Computed values

formula & case & functional & remark & reaction energy E$_{r}$ for occupying the vacant O site from ½N$_{2}$ (charge state going from 0 to -1, electron chemical potential at the CBM, negative if downhill) [eV] & reaction energy E$_{r}$ for occupying the vacant O site from ½N$_{2}$ (charge state going from +2 to -1, electron chemical potential at the CBM, negative if downhill) [eV] \\
\hline
nitrogen incorporated in place of oxygen in an amorphous InGaZnO$_{4}$ network quenched at 3 kelvin per picosecond & nearest neighbors of the original O atom: Ga (1.85 Å), Zn (1.97 Å), Zn (2.14 Å), In (2.21 Å) & DD-PBE0 & a learned potential made the glass; not checked against measurements, and a related check on crystals missed; one site in one model & -0.57 & -1.48 \\